Calculated properties

| Compound | Symmetry | System | Functional | Remark | CQ(⁷⁵As) [MHz] | net unpaired spin inside the atomic Voronoi polyhedron [electrons] |
|---|---|---|---|---|---|---|
| zinc-blende GaAs | F-43m | As on Ga's site next to Te on As's site, charge 0, spin 1/2, about C3v symmetry, nucleus: As with 4 Ga at 2.44 to 2.45 Å, 5.53 Å from the atom with the most spin, mean of 3 alike | DD-PBE0 on HSE06 geometries | - | -12.1 | 0.013 |
| wurtzite GaN | P63mc | As on N's site next to Mn on Ga's site, charge +1, spin 3/2, about Cs symmetry, nucleus: As with 1 Mn at 2.28 Å and 3 Ga at 2.30 to 2.31 Å, part of the defect, 2.28 Å from the atom with the most spin | PBEsol on HSE06 geometries | - | 107 | -0.072 |
| alpha-quartz SiO2 | P3_221, #154 | (Ga_Si + As_Si) complex, charge -1, spin 1/2, about C1 symmetry, nucleus: As with 4 O at 1.69 to 1.88 Å, part of the defect and with the most spin | PBEsol on HSE06 geometries | this charge is never the stable one | -113 | 0.356 |